DFT results

Crystal & Symmetry & System & Theory & Remark & Result \\
\hline
Cu3Au-type PtCu$_{3}$ & - & +1.5% uniaxial strain along [110] & r2SCAN-L & doubtful & mean Fermi velocity ⟨v$_{F}$⟩ 5.556 10⁵ m/s \\
TiNi2Pt & P4/mmm & +3% biaxial strain in the (001) plane & hybrid DFT (HSE06) & - & mean Fermi velocity ⟨v$_{F}$⟩ 3.107 10⁵ m/s \\
In$_{2}$Ge & Fm$\bar{3}$m, #225 & - & SCAN & - & mean Fermi velocity ⟨v$_{F}$⟩ 8.883 10⁵ m/s \\
LiBi & P6$_{3}$/mmc, #194 & - & DFT (r2SCAN) & - & mean Fermi velocity ⟨v$_{F}$⟩ 6.793 10⁵ m/s \\
TiMoRu$_{2}$ & P4/mmm, #123 & -0.8% biaxial strain in the (100) plane & DFT (r2SCAN) & - & mean Fermi velocity ⟨v$_{F}$⟩ 4.487 10⁵ m/s; strain energy per atom 3.008 meV atom⁻¹; average in-plane stress (tensile positive) -3.825 GPa \\
CaIn$_{2}$Bi & P4/mmm, #123 & - & hybrid DFT (HSE06) & doubtful & mean Fermi velocity ⟨v$_{F}$⟩ 7.840 10⁵ m/s \\
PdCd & Pm-3m & - & WC & doubtful & mean Fermi velocity ⟨v$_{F}$⟩ 7.804 10⁵ m/s \\
PtBi & P6$_{3}$/mmc, #194 & on the lattice of PtSb & HISS+SOC & doubtful & mean Fermi velocity ⟨v$_{F}$⟩ 9.771 10⁵ m/s \\
HfZr$_{2}$In & P4/mmm, #123 & - & DFT (r2SCAN) & doubtful & mean Fermi velocity ⟨v$_{F}$⟩ 2.998 10⁵ m/s \\
InBi & P4/mmm, #123 & - & DFT (r2SCAN) & doubtful & mean Fermi velocity ⟨v$_{F}$⟩ 8.820 10⁵ m/s \\
Sn$_{3}$Ga & Pm$\bar{3}$m, #221 & on the lattice of Cu3Ga & hybrid DFT (HSE06) & doubtful & mean Fermi velocity ⟨v$_{F}$⟩ 15.21 10⁵ m/s \\
Au$_{3}$Pd & I4/mmm, #139 & on the lattice of Au3Cu & MS1 & doubtful & mean Fermi velocity ⟨v$_{F}$⟩ 9.883 10⁵ m/s \\